According to ωB97X-D3(BJ), the homogeneous gas-phase protolytic reaction between Pt(CH2CHCH2)2 and HCOOH producing Pt(CH2CHCH2)(HCOO) and CH3CHCH2 has an entropy of reaction at 298 K and 1 bar of 17.9 J/(mol K) and a ΔZPE_rxn of -1.2 kJ/mol.
At the ωB97X-D3(BJ) level, the gas-phase reaction Hf(CH3O)3Cp + Si(NH2)4 → Hf(NHSi(NH2)3)(CH3O)2Cp + CH3OH (second reactant: a molecular model of an amino group; surface modeled: silicon nitride) (remark: the new group bends back onto the metal, which a surface may not allow) shows an entropy of reaction at 298 K and 1 bar of -44.5 J/(mol K) and a ΔZPE_rxn of 4.9 kJ/mol.
According to ωB97X-D3(BJ), the gas-phase ligand exchange Al(CH3CH(CH3)O)(CH3)2 + BH3 → AlH(CH3)2 + BH2OCH(CH3)2 has an entropy of reaction at 298 K and 1 bar of 8.7 J/(mol K) and a ΔZPE_rxn of 4.2 kJ/mol.
According to ωB97X-D3(BJ), the gas-phase abstraction RhCl3 + SiH3 → RhCl2 + SiH3Cl (remark: a ground state's spin is unsure) has an entropy of reaction at 298 K and 1 bar of -8.9 J/(mol K) and a ΔZPE_rxn of 9.3 kJ/mol.
At the ωB97X-D3(BJ) level, the homogeneous gas reaction MoO2Cl2 + N2H4 → MoO(NH2NH)(OH)Cl2 (addition route) shows an entropy of reaction at 298 K and 1 bar of -177.4 J/(mol K) and a ΔZPE_rxn of 7.5 kJ/mol.
According to ωB97X-D3(BJ), the gas-phase protolysis Cu(acac)2 + CH3OH → Cu(CH3O)(acac) + Hacac (Hacac: acetylacetone (enol), acac: acetylacetonate) has an entropy of reaction at 298 K and 1 bar of 44.6 J/(mol K) and a ΔZPE_rxn of -0.4 kJ/mol.
According to ωB97X-D3(BJ), the gas-phase reaction Al(CH3CH(CH3)O)(CH3)2 + Si(OOH)(OSiH3)3 → Al(OOSi(OSiH3)3)(CH3)2 + CH3CH(CH3)OH (second reactant: a molecular model of a hydroperoxide; surface modeled: silica) (remark: the new group bends back onto the metal, which a surface may not allow) has an entropy of reaction at 298 K and 1 bar of -53.0 J/(mol K) and a ΔZPE_rxn of 2.2 kJ/mol.
According to ωB97X-D3(BJ), the gas-phase ligand exchange CuCl + Al(N(CH3)2)3 → Cu(N(CH3)2) + Al(N(CH3)2)2Cl has an entropy of reaction at 298 K and 1 bar of 34.6 J/(mol K) and a ΔZPE_rxn of -2.1 kJ/mol.
At the ωB97X-D3(BJ) level, the gas-phase oxidative addition IrCp + Si2H6 → Ir(SiH3)2Cp shows an entropy of reaction at 298 K and 1 bar of -181.7 J/(mol K) and a ΔZPE_rxn of 9.6 kJ/mol.
According to ωB97X-D3(BJ), the gas-phase ligand exchange SiCl4 + Al(N(CH3)2)3 → SiCl3N(CH3)2 + Al(N(CH3)2)2Cl has an entropy of reaction at 298 K and 1 bar of 38.5 J/(mol K) and a ΔZPE_rxn of 2.6 kJ/mol.
According to ωB97X-D3(BJ), the gas-phase oxidative addition CoCp(CO) + H2 → CoH2Cp(CO) has an entropy of reaction at 298 K and 1 bar of -138.4 J/(mol K) and a ΔZPE_rxn of 19.8 kJ/mol.
According to ωB97X-D3(BJ), the homogeneous gas-phase protolytic reaction between Hf(CH3O)4 and HCl producing Hf(CH3O)3Cl and CH3OH has an entropy of reaction at 298 K and 1 bar of 17.2 J/(mol K) and a ΔZPE_rxn of 13.0 kJ/mol.
According to ωB97X-D3(BJ), the homogeneous gas-phase protolytic reaction between CuI and CH3OH producing Cu(CH3O) and HI has an entropy of reaction at 298 K and 1 bar of -0.3 J/(mol K) and a ΔZPE_rxn of -15.7 kJ/mol.
According to ωB97X-D3(BJ), the gas-phase abstraction Ru(cymene)(tmm) + H → Ru(cyclo[C(CH(CH2)(CH3))CHCHC(CH3)CHCH])(tmm) + H2 (cymene: p-cymene, tmm: trimethylenemethane) has an entropy of reaction at 298 K and 1 bar of 23.7 J/(mol K) and a ΔZPE_rxn of -13.1 kJ/mol.
According to ωB97X-D3(BJ), the gas-phase protolysis Co(tmeda)Cl2 + CH3OH → Co(tmeda)(CH3O)Cl + HCl (tmeda: tetramethylethylenediamine) has an entropy of reaction at 298 K and 1 bar of -9.5 J/(mol K) and a ΔZPE_rxn of -13.3 kJ/mol.
At the ωB97X-D3(BJ) level, the gas-phase ligand exchange Rh(C2H4)2(acac) + Al(CH3)3 → Rh(C2H4)2(CH3) + Al(acac)(CH3)2 (acac: acetylacetonate) shows an entropy of reaction at 298 K and 1 bar of 8.2 J/(mol K) and a ΔZPE_rxn of 0.0 kJ/mol.
According to ωB97X-D3(BJ), the gas-phase oxidative addition Ir(Me-amd)(CO)2 + H2 → IrH2(Me-amd)(CO)2 (Me-amd: N,N'-dimethylacetamidinate) has an entropy of reaction at 298 K and 1 bar of -123.4 J/(mol K) and a ΔZPE_rxn of 19.0 kJ/mol.
According to ωB97X-D3(BJ), TiCl4 + SiHCl3 → Ti(SiCl3)Cl3 + HCl (silylation, gas phase) has an entropy of reaction at 298 K and 1 bar of -8.3 J/(mol K) and a ΔZPE_rxn of -7.3 kJ/mol.
At the ωB97X-D3(BJ) level, the gas-phase insertion Si(CH3)3(N(CH3)2) + SiCl2 → CH3N(CH3)Si(CH3)2SiCl2CH3 shows an entropy of reaction at 298 K and 1 bar of -168.6 J/(mol K) and a ΔZPE_rxn of 6.9 kJ/mol.
At the ωB97X-D3(BJ) level, the ligand-exchange pathway from TaI5 + AlCl3 to TaClI4 + AlCl2I in the gas phase shows an entropy of reaction at 298 K and 1 bar of 19.2 J/(mol K) and a ΔZPE_rxn of 0.1 kJ/mol.
According to ωB97X-D3(BJ), the gas-phase insertion SiH(CH3)3 + SiH2 → CH3Si(CH3)2SiH3 has an entropy of reaction at 298 K and 1 bar of -148.0 J/(mol K) and a ΔZPE_rxn of 13.4 kJ/mol.
At the ωB97X-D3(BJ) level, the gas-phase protolysis MoCp(CO)2(NO) + HI → MoI(CO)2(NO) + CpH shows an entropy of reaction at 298 K and 1 bar of 35.8 J/(mol K) and a ΔZPE_rxn of 8.4 kJ/mol.
At the ωB97X-D3(BJ) level, the gas-phase oxidative addition Ru(cod)(CO)2 + NH3 → RuH(NH2)(cod)(CO)2 (cod: 1,5-cyclooctadiene) shows an entropy of reaction at 298 K and 1 bar of -161.8 J/(mol K) and a ΔZPE_rxn of 5.6 kJ/mol.
According to ωB97X-D3(BJ), gas-phase N2H4 activation by PtCl2(CO) through oxidative addition to yield Pt(NH2)2Cl2(CO) has an entropy of reaction at 298 K and 1 bar of -164.4 J/(mol K) and a ΔZPE_rxn of -0.4 kJ/mol.